[SevenNet-l3i5 (machine-learned potential)] Pt3La2Si (space group Pmm2) (remark: without LO-TO splitting): highest zone-center phonon frequency = 318 cm-1